First-principles data

Task: estimate the RPBE at r2SCAN's lattice result for N in an interstitial position in baddeleyite-type hafnium oxide (charge state -1, 3-fold coordinated O site, C1 symmetry) (remark: the structure may be metastable in r2SCAN).
Answer: N–O bond length at the defect 1.522 Å